DFT results

Within DFT-PBEsol, BaSr₂La₃Te₆ (barium strontium lanthanum telluride) [P4̄m2, No. 115] is found to have a net spin moment of 0.00 μB per atom.

Within DFT-r2SCAN, Ba3PbN [Pm-3m] (remark: the magnetic order is undecided) is found to have a net spin moment of 0.14 μB per atom.

Within r²SCAN+rVV10, NbO₅As [P4/n, No. 85] is found to have a net spin moment of 0.00 μB per atom.

N₃H₁₂CsSn₄Cl₁₂ [P1, No. 1] was studied in r²SCAN+rVV10, where its net spin moment equals 0.00 μB per atom.

Dy₃NpO₈ (dysprosium neptunium oxide) [I4/mmm, No. 139] was studied in DFT-r2SCAN (remark: 4f moments left out), where its net spin moment equals 0.00 μB per atom.

Within DFT-r2SCAN, Mo₃AlB₈ (molybdenum aluminum boride) [P6/mmm, No. 191] is found to have a net spin moment of 0.00 μB per atom.

Within DFT-HSE06, ordered Sn₀.₂₅Ge₀.₅Si₀.₂₅ [R3, No. 146] is found to have a net spin moment of 0.00 μB per atom.

Within DFT-r2SCAN, Fe₅Pd intermetallic [Cmmm, No. 65] is found to have a net spin moment of 2.43 μB per atom.